formula, case, method, remark, bare-substrate work function [eV]
bare (110) surface of NiAl, "ordered monolayer of the alkyne C10H18 (R-C≡CH → RCC* + ½ H2, R = octyl), grafting density 3.46 molecules/nm², 2 per simulation cell", optB88-vdW on rev-vdW-DF2 geometries, not checked against measurements; noisy by about 0.05 eV, 4.88
clean Al(111) single-crystal surface, "ordered monolayer of the phosphonic acid C4H11O3P (R-PO(OH)2 → RPO3H* + ½ H2, R = butyl), grafting density 4.15 molecules/nm², 2 per simulation cell", optB88-vdW on rev-vdW-DF2 geometries, not checked against measurements; noisy by about 0.05 eV, 4.21
bare (110) surface of RuO2, "ordered monolayer of the carboxylic acid C7H6O2 (R-COOH → RCOO* + H*, R = phenyl, H* on a surface anion), grafting density 5.1 molecules/nm², 2 per simulation cell", r²SCAN+rVV10 on rev-vdW-DF2 geometries, not checked against measurements; r2SCAN+rVV10's magnetism here may be an artefact, 5.61
bare Ni(111), "ordered monolayer of the thiol C6H6S (R-SH → RS* + ½ H2, R = phenyl), 4.81 molecules per nm², 2 per cell", optB88-vdW on rev-vdW-DF2 geometries, not checked against measurements; noisy by about 0.05 eV, 5.38
clean W(110) single-crystal surface, "ordered monolayer of the carboxylic acid C12H22O2 (R-COOH → RCOO* + ½ H2, R = undec-10-enyl), grafting density 4.72 molecules/nm², 1 per simulation cell", optB88-vdW on rev-vdW-DF2 geometries, not checked against measurements; noisy by about 0.05 eV, 5.07
pristine Ta-terminated θ-TaN (0001) surface, "ordered monolayer of the phosphonic acid C18H39O3P (R-PO(OH)2 → RPO3H* + ½ H2, R = octadecyl), grafting density 3.36 molecules/nm², 1 per simulation cell", optB88-vdW on rev-vdW-DF2 geometries, not checked against measurements; noisy by about 0.05 eV, 5.26
clean Ir(111) single-crystal surface, "ordered monolayer of the phosphonic acid C11H23O3P (R-PO(OH)2 → RPO3H* + ½ H2, R = undec-10-enyl), grafting density 4.49 molecules/nm², 2 per simulation cell", BEEF-vdW on rev-vdW-DF2 geometries, not checked against measurements, 5.72
clean Pt(111) single-crystal surface, "ordered monolayer of the phosphonic acid C8H19O3P (R-PO(OH)2 → RPO3H* + ½ H2, R = octyl), grafting density 3.75 molecules/nm², 1 per simulation cell", optB88-vdW on rev-vdW-DF2 geometries, not checked against measurements; noisy by about 0.05 eV, 6.00